SevenNet-l3i5 (machine-learned potential) gives Cd2 O4 Si1 [Pbam, No. 55] a formation energy of -1.63 eV per atom.
GGA-PBEsol predicts that Hf1 Mo1 N2 [C2/m, No. 12] has a formation energy of -1.14 eV per atom.
PBE+U gives Mn1 Nb6 O18 Tl2 [P-3m1, No. 164] a formation energy of -2.71 eV per atom.
GGA-PBEsol gives Al1 P2 Sc1 [P3m1, No. 156] a formation energy of -0.68 eV per atom.
PET-OMAD-S (machine-learned potential) predicts that W2In2PSi [Amm2] (remark: doubtful: it includes the strain energy of another functional's geometry) has a formation energy of 0.01 eV per atom.
WC predicts that Co1 Hf2 Ni3 Si4 [C222, No. 21] (remark: doubtful: it includes the strain energy of another functional's geometry) has a formation energy of -0.80 eV per atom.
r²SCAN predicts that ordered InP0.75Sb0.25 [R3m, No. 160] has a formation energy of -0.30 eV per atom.
WC gives Cs1 In1 S3 [P2_1/c, No. 14] (remark: doubtful: it includes the strain energy of another functional's geometry) a formation energy of -0.75 eV per atom.
WC predicts that O6 Pb1 Sr1 Zr2 [Pmm2, No. 25] (remark: doubtful: it includes the strain energy of another functional's geometry) has a formation energy of -2.94 eV per atom.
MACE-MPA-0 (machine-learned potential) gives W2CGe [P63/mmc] a formation energy of 0.08 eV per atom.
BLYP gives Pd2 Si1 [Fm-3m, No. 225] a formation energy of -0.46 eV per atom. As measured, Pd2 Si1 (P-62m) has a formation enthalpy of -240.2 kJ/mol, or -0.8297 eV/atom.
PW91 gives BaMgS2 [R-3m] a formation energy of -1.68 eV per atom.
PET-OMat-S (machine-learned potential) gives Ce1 La1 Ru4 [F-43m, No. 216] a formation energy of -0.18 eV per atom.
GGA-PBEsol predicts that Ni1 S2 Sb1 Te2 [P-6m2, No. 187] has a formation energy of 0.01 eV per atom.
LDA gives O6 Si2 Sn1 Zn1 [C2/c, No. 15] (remark: doubtful: it includes the strain energy of another functional's geometry) a formation energy of -2.41 eV per atom.
vdW-DF-C09 predicts that LuAu2In [Fm-3m] (remark: doubtful: it includes the strain energy of another functional's geometry) has a formation energy of -0.68 eV per atom.